ZnAg3 in Pm-3m
functional: MS-PBEl
average volume per atom: 16 Å³ per atom